interstitial In in amorphous Al2O3 (+2 charge state, Fermi level at the middle of the gap, averaged over supercells using the most stable site in each) was studied in HSE06 on r2SCAN geometries (remark: not checked against measurements; a learned potential made the glass), where its dissolution energy with respect to a free In atom equals -0.27 eV.
One HF molecule in hydrogenated amorphous silicon carbonitride (SiCN:H) with 39% H (modelled as Si36N22C28H54) (at one cell's lowest site, centred 2.25 Å from the nearest atom of the undisturbed glass, closest contact H to N 1.53 Å) was studied in rev-vdW-DF2 on r2SCAN+rVV10 geometries (remark: not checked against measurements; the glass is a bond-switching model; for the intact gas, which may also react with the glass), where its solution energy E_sol (gas-phase reference, negative = bound) equals -0.74 eV.